DFT results

Crystal, Space group, Method, ΔH_mix relative to SnGe (P-6m2) and SnSi (P-6m2) [meV per atom]
Sn4Si3Ge, "Cm, monoclinic", HSE06 hybrid DFT, 2.796